Calculated properties

When the reaction Hf(NMe2)4 → Hf(NMe2)3* + NMe2* (Hf(NMe2)4 = tetrakis(dimethylamido)hafnium) at a full inhibitor layer of aniline (bound by aniline → aniline*; 1.8 per nm²) on bare Pt(111) (1.67 nm² cell, gas at 10 Pa) is calculated with transition-state theory on optB88-vdW//r²SCAN+rVV10 (remark: not checked against measurements; an unconfirmed saddle; the inhibitors move aside, over an unknown barrier; with estimated vibrations), the log k (base 10, k in s⁻¹) for the surface reaction from the adsorbed state at 250 °C is -5.4. When the reaction O-H* + AlMe2(OiPr) → O-AlMe2* + iPrOH (AlMe2(OiPr) = isopropoxodimethylaluminium) at a full inhibitor layer of aniline (bound by aniline + OH* → C6H6N* + H2O; 4.5 per nm²) on a-Al2O3 with an OH site density of 7.2 sites/nm² (1.11 nm² cell, gas at 10 Pa) is calculated with transition-state theory on HSE06-D3(BJ)//r²SCAN+rVV10 (remark: not checked against measurements; a higher saddle may lie on the way; one patch of a glass that a learned potential made; the slab has a lower form; with estimated vibrations), the log k (base 10, k in s⁻¹) for the surface reaction from the adsorbed state at 250 °C is -16.8. When the reaction WF6 → WF5* + F* at a full inhibitor layer of (dimethylamino)trimethylsilane (bound by SiMe3(NMe2) + H* → SiC3H9* + C2H7N; 2.8 per nm²), less one molecule per cell, on a-SiO2 with an OH site density of 4.1 sites/nm² (1.45 nm² cell, gas at 10 Pa) is calculated with transition-state theory on HSE06-D3(BJ)//r²SCAN+rVV10 (remark: not checked against measurements; an unconfirmed saddle; one patch of a glass that a learned potential made; the slab has a lower form; with estimated vibrations), the log k (base 10, k in s⁻¹) for the surface reaction from the adsorbed state at 400 °C is 5.4. We ran transition-state theory on rev-vdW-DF2//r²SCAN+rVV10 on the reaction Mo(NtBu)2(NMe2)2 → Mo(NtBu)(NMe2)2* + NtBu* (Mo(NtBu)2(NMe2)2 = bis(tert-butylimido)bis(dimethylamido)molybdenum) at a full inhibitor layer of (dimethylamino)trimethylsilane (bound by SiMe3(NMe2) → SiC5H14N* + ½ H2; 2.0 per nm²) on pristine W(110) (1.48 nm² cell, gas at 10 Pa) (remark: not checked against measurements; from a constrained structure, not a true saddle; its electronic state is in doubt; the inhibitors move aside, over an unknown barrier; with estimated vibrations) and found that its log k (base 10, k in s⁻¹) for the surface reaction from the adsorbed state at 250 °C is -46.7. We ran transition-state theory on rev-vdW-DF2//r²SCAN+rVV10 on the reaction N-H* + Ru(C6H6)(chd) → N-Ru(chd)(C6H6·H)* (Ru(C6H6)(chd) = (benzene)(1,3-cyclohexadiene)ruthenium) on AlN(0001), with NH2 on three in four of the top Al atoms and NH3 on the rest (1.00 nm² cell, gas at 10 Pa) (remark: this method missed its lab check on sticking probabilities; a higher saddle may lie on the way; a lower path may exist; the polar slab has an unscreened field; with estimated vibrations) and found that its log k (base 10, k in s⁻¹) for the surface reaction from the adsorbed state at 250 °C is -20.2. When the reaction [C4H7O]* + Ru(EtCp)2 → EtCp* + [C4H7O]Ru(EtCp)* (Ru(EtCp)2 = bis(ethylcyclopentadienyl)ruthenium) at a full inhibitor layer of butanal (bound by butanal → C4H7O* + ½ H2; 6.1 per nm²), less one molecule per cell, on pristine Co(0001) (1.47 nm² cell, gas at 10 Pa) is calculated with transition-state theory on optB88-vdW//r²SCAN+rVV10 (remark: not checked against measurements; a structure isn't fully relaxed; from a constrained structure, not a true saddle; the reference layer relaxed to a lower form; with estimated vibrations), the log k (base 10, k in s⁻¹) for the surface reaction from the adsorbed state at 250 °C is -44.4. We ran transition-state theory on rev-vdW-DF2//r²SCAN+rVV10 on the reaction MoO2Cl2 → MoO2Cl* + Cl* at a full inhibitor layer of trimethoxy(propyl)silane (bound by Si(nPr)(OMe)3 → SiC6H15O3* + ½ H2; 1.9 per nm²) on pristine Ru(0001) (1.57 nm² cell, gas at 10 Pa) (remark: not checked against measurements; from a constrained structure, not a true saddle; the adsorbed precursor is ionized, so this holds only at about one per cell; the inhibitors move aside, over an unknown barrier; the rate leaves out the wait in a deeper state, so may be far too fast; the top may be a constrained point on the way into the layer; with estimated vibrations) and found that its log k (base 10, k in s⁻¹) for the surface reaction from the adsorbed state at 400 °C is 6.7. We ran transition-state theory on rev-vdW-DF2//r²SCAN+rVV10 on the reaction [C4H4N]* + MoO2Cl2 → Cl* + [C4H4N]MoO2Cl* at a full inhibitor layer of pyrrole (bound by pyrrole → C4H4N* + ½ H2; 4.6 per nm²) on pristine Mo(110) (1.54 nm² cell, gas at 10 Pa) (remark: not checked against measurements; from a constrained structure, not a true saddle; the adsorbed precursor is ionized, so this holds only at about one per cell; with estimated vibrations) and found that its log k (base 10, k in s⁻¹) for the surface reaction from the adsorbed state at 400 °C is 5.1. When the reaction AcOH → OAc* + H* (by O-H scission, opening one of the surface's Si-N bonds; AcOH = acetic acid) on β-Si3N4(0001) surface terminated with 6.0 OH nm⁻² and 6.0 NH nm⁻² (1.50 nm² cell, gas at 10 Pa) is calculated with transition-state theory on ωB97M-V//r²SCAN+rVV10 (remark: r2SCAN+rVV10 missed its lab check on sticking probabilities; a higher saddle may lie on the way; a lower path may exist; the slab has a lower form; with estimated vibrations), the log k (base 10, k in s⁻¹) for the surface reaction from the adsorbed state at 250 °C is -6.0. We ran transition-state theory on HSE06-D3(BJ)//r²SCAN+rVV10 on the reaction O-[C3H7Cl2Si]* + Hf(NMe2)4 → O-Hf(NMe2)3* + [C3H7Cl2Si]NMe2* (Hf(NMe2)4 = tetrakis(dimethylamido)hafnium) at a full inhibitor layer of trichloro(propyl)silane (bound by Si(nPr)Cl3 + H* → SiC3H7Cl2* + HCl; 2.5 per nm²), less one molecule per cell, on a-HfO2 with an OH site density of 6.7 sites/nm² (1.19 nm² cell, gas at 10 Pa) (remark: not checked against measurements; a higher saddle may lie on the way; an unconfirmed saddle; one patch of a glass that a learned potential made; with estimated vibrations) and found that its log k (base 10, k in s⁻¹) for the surface reaction from the adsorbed state at 250 °C is 2.9. When the reaction O-H* + Mo(C6H6)2 → O-Mo(C6H6)(C6H6·H)* on hydroxylated monoclinic ZrO2(-111), with 4.5 bridging OH per nm² (1.33 nm² cell, gas at 10 Pa) is calculated with transition-state theory on rev-vdW-DF2//r²SCAN+rVV10 (remark: this method missed its lab check on sticking probabilities; a lower path may exist; from a constrained structure, not a true saddle; with estimated vibrations), the log k (base 10, k in s⁻¹) for the surface reaction from the adsorbed state at 250 °C is -13.8. We ran transition-state theory on rev-vdW-DF2//r²SCAN+rVV10 on the reaction BuNH2 → C4H10N* + H* (by N-H scission; BuNH2 = butylamine) on pristine Cu(111) (0.88 nm² cell, gas at 10 Pa) (remark: this method missed its lab check on sticking probabilities) and found that its log k (base 10, k in s⁻¹) for the surface reaction from the adsorbed state at 250 °C is -0.3. We ran transition-state theory on optB88-vdW//r²SCAN+rVV10 on the reaction MoOCl4 → MoOCl3* + Cl* (with one of the surface's O pulled off it and onto the Mo) on amorphous Ta2O5 with 4.7 OH per nm² (1.27 nm² cell, gas at 10 Pa) (remark: r2SCAN+rVV10 missed its lab check on sticking probabilities; a lower path may exist; includes a surface proton's move; one patch of a glass that a learned potential made; the slab has a lower form; with estimated vibrations) and found that its log k (base 10, k in s⁻¹) for the surface reaction from the adsorbed state at 250 °C is 8.7. When the reaction RuO4 → RuO3* + O* on Cu2O(100) with 5.6 bridging OH per nm² (a model of copper's native oxide) (1.43 nm² cell, gas at 10 Pa) is calculated with transition-state theory on HSE06-D3(BJ)//r²SCAN+rVV10 (remark: r2SCAN+rVV10 missed its lab check on sticking probabilities; a lower path may exist; a spin crossing wasn't calculated; a structure isn't fully relaxed; an electron probably moves on adsorption; its electronic state is in doubt; with estimated vibrations), the log k (base 10, k in s⁻¹) for the surface reaction from the adsorbed state at 250 °C is 5.0. We ran transition-state theory on optB88-vdW//r²SCAN+rVV10 on the reaction O-[C3H9Si]* + HfCl4 → O-HfCl3* + [C3H9Si]Cl at a full inhibitor layer of (dimethylamino)trimethylsilane (bound by SiMe3(NMe2) + H* → SiC3H9* + C2H7N; 2.7 per nm²) on a-WO3 surface (4.1 OH nm⁻²) representing the native oxide of tungsten (1.46 nm² cell, gas at 10 Pa) (remark: not checked against measurements; from a constrained structure, not a true saddle; one patch of a glass that a learned potential made; with estimated vibrations) and found that its log k (base 10, k in s⁻¹) for the surface reaction from the adsorbed state at 250 °C is -8.5. When the reaction thiophene → C4H3S* + H* (by C-H scission, with the H going to the surface's N) on bare TiN(100) (1.16 nm² cell, gas at 10 Pa) is calculated with transition-state theory on rev-vdW-DF2//r²SCAN+rVV10 (remark: this method missed its lab check on sticking probabilities; its electronic state is in doubt; with estimated vibrations), the log k (base 10, k in s⁻¹) for the surface reaction from the adsorbed state at 250 °C is 0.8.